{"compound": "Ca6MgAg2", "space_group": "Immm", "method": "DFT (r2SCAN)", "product of resistivity and electron mean free path along the least favourable axis [×10⁻¹⁶ Ω m²]": 27.3}
{"compound": "Na2(SH)I", "space_group": "P21/m", "method": "r2SCAN shifted to the HSE06 gap", "direct absorption onset at α = 1 μm⁻¹ [eV]": 4.56, "calculated blueshift of the absorption onset from the bandgap [eV]": 0.03, "direct absorption onset at α = 10 μm⁻¹ [eV]": 5.48, "direct contribution to the absorption coefficient at 589 nm [per μm]": 0.00, "theoretical maximum power conversion efficiency of a 0.5 μm thick solar cell from direct absorption [%]": 0.0}
{"compound": "Sc8P3S4", "space_group": "C2/m", "method": "DFT (r2SCAN)", "reflectivity (450 nm) [%]": 27, "reflectivity (550 nm) [%]": 29, "reflectivity (633 nm) [%]": 34, "reflectivity (650 nm) [%]": 36}
{"compound": "Mg2BN2Cl", "space_group": "Pbca", "method": "DFT (r2SCAN)", "r2SCAN band gap without spin-orbit coupling [eV]": 4.36}
{"compound": "KPu2O7", "space_group": "Pm", "method": "r2SCAN+U", "first-neighbor distance r(Pu–O) [angstrom]": 1.77, "first-neighbor distance r(K–O) [angstrom]": 2.75}
{"compound": "Tl3Ga9O2S13", "space_group": "P-6", "method": "DFT (r2SCAN)", "hole effective mass in the ab plane [m_0]": 2.2, "c-axis hole mass m_h,c [m_0]": 6.2}
{"compound": "CrVMoO6", "space_group": "P42nm", "method": "r2SCAN+U", "mean atomic volume [Å^3/atom]": 10.3}
{"compound": "Mg5Rh6Si", "space_group": "Cmmm", "method": "DFT (r2SCAN)", "C11 [GPa]": 250, "C12 [GPa]": 84.8, "C13 [GPa]": 92.6, "C22 [GPa]": 252, "C23 [GPa]": 95.1, "C33 [GPa]": 232}
{"compound": "C7H7N3O2", "space_group": "Pc", "method": "r2SCAN+rVV10", "2p-projected electron count per N site in the occupied bands": 3.0, "occupied N 2p band center relative to the valence band maximum [eV]": -6.00}
{"compound": "C8H13Br2NO4", "space_group": "P21", "method": "r2SCAN+rVV10", "a-axis electron effective mass [m_0]": 4.4, "m_e*[010] [m_0]": 14}
{"compound": "Zr4CoP", "space_group": "P4/mcc", "method": "DFT (r2SCAN)", "formation energy [eV per atom]": -0.62}
{"compound": "SrIr2O6", "space_group": "P-31m", "method": "hybrid DFT (HSE06)", "electron effective mass along the lightest direction [m_0]": 3.7, "conduction-band effective mass along the heaviest axis [m_0]": 7.1, "electron DOS effective mass [m_0]": 11, "conduction-band effective DOS at 300 K [per cm³]": 9.1e+20, "m_h [m_0]": 4.1, "m_h* in the lightest direction [m_0]": 3.8}